DFT results

| Crystal | Case | Method | Remark | avg. F-Cu ICOHP (fcc hollow, added F bonded to 3 Cu) [eV] | ICOBI_avg(F–Cu) for fcc-hollow F adatoms each bound to 3 Cu |
|---|---|---|---|---|---|
| initially bare Cu(111), after adsorbing 4.6 F per nm² | 0.66 nm² cell | r²SCAN+rVV10 | from a provisional projection | -1.07 | 0.11 |